Calculated properties

Task: estimate the LAK on r²SCAN geometries result for an O atom (bonded to 2 Ga; to 2 Ga and 1 Zn without the defect; 2.41 Å from the defect) at an O vacancy holding one H (charge -1; as H on metal; the missing O was bonded to 1 In, 2 Ga and 1 Zn; nearest metals Ga at 1.9 Å, Ga at 2.2 Å, In at 2.3 Å, Ga at 2.9 Å and Zn at 3.0 Å) in low-density non-crystalline InGaZnO4 (mass density 4.75 g/cm³) (remark: such values missed their lab check; a learned potential made the glass; metals trap two of the electrons, and in HSE06 such forms are almost never as stable as charge +1).
Answer: ¹⁷O quadrupolar coupling constant C_Q -5.24 MHz